First-principles data

Mg2HgSeSTe (Cm) by B3PW91 (remark: doubtful: it includes the strain energy of another functional's geometry) => ΔE_mix vs. P3m1 HgMg2Se2Te and P3m1 HgMg2S2Te -1.622 meV per atom